First-principles data

r²SCAN gives Ti₆BAs₂ (P-62m) an average volume per atom of 15 Å3/atom.